Q: What does rSCAN give for Pd substituting for Ni in rammelsbergite (NiAs2) (Pnnm) (1 in 8) (remark: doubtful: it includes the strain energy of another functional's geometry)?
A: The substitution energy E_sub is -0.02 eV.

Task: estimate the r²SCAN result for the cubic CoVSi (110) surface (F-43m, #216) (slab thickness = 11.5 Å).
Answer: conduction band minimum below the vacuum level 4.42 eV